AM05 run on monoclinic In6NP5 in P2, neutral vacancy on the indium sublattice (next to 1 N), cell size N_atoms = 24 (remark: doubtful: the moment doesn't fit the electron count, so bands are partly filled on this k-mesh) finished: total spin moment per cell = 0.747 μB, maximum local spin moment = 0.481 μB
PBEsol run on cubic ThB12 in Fm-3m finished: density of states N(E) averaged over approximately E_F ± 0.4 eV = 0.129 states/eV per atom
PBEsol run on rhombohedral Ga2Al2As3Sb in R3m finished: a = 4.091 Å, lattice parameter c = 40.15 Å
HSE06@PBE run on KI in Pm-3m finished: calculated largest E_g near the Fermi energy = 4.336 eV, calculated E_LUMO − E_HOMO = 4.336 eV; vs expt.: KI (rocksalt, Fm-3m): band gap = 6.0 eV
PBE run on trigonal CdZnSeTe in P3m1, neutral vacancy on the cadmium sublattice, relative to the pure elements, supercell of 36 atoms (remark: doubtful) finished: formation enthalpy = 2.76 eV
HSE06@PBE run on orthorhombic Ga5P4As in Imm2 finished: calculated band gap = 2.07 eV; vs expt.: GaP0.8As0.2 (alloy, F-43m): band gap = 2.06 eV (polycrystal, indirect, photovoltaic and luminescence)
PBEsol run on trigonal CdHgZn2S4 in P3m1, neutral zinc antisite on the cadmium site, cell size N_atoms = 32 finished: average nearest-neighbor outward relaxation at the defect site = -0.146 Å, maximum host-atom displacement = 0.206 Å
PBEsol run on inverse Heusler Mn2RuSi in F-43m, (110) facet, film thickness 4.0 Å (remark: doubtful) finished: net magnetization = 1.68 Bohr magnetons per atom
PBEsol run on trigonal Zn2PI in P3m1 (remark: doubtful) finished: ε_s = 11.5
r²SCAN+D3(BJ) run on orthorhombic MgSn5O6 in Pmm2 finished: a = 3.783 Å, b lattice parameter = 11.40 Å, lattice parameter c = 4.777 Å, volumetric mass density = 5.752 g/cc, mean nearest-neighbour distance = 2.127 Å, mean interlayer distance = 4.777 Å
PBEsol run on hexagonal HgS in P6_3mc, bismuth at the sulfur position (site 1 of 2), +0.75% (0001) epitaxial strain, dopant fraction 1/16 finished: ΔE_sub = 1.61 eV
rev-vdW-DF2 run on tetragonal CuSnO2 in P4mm, two-dimensional crystal, 4L (remark: doubtful) finished: cleavage energy = 0.29 J/m²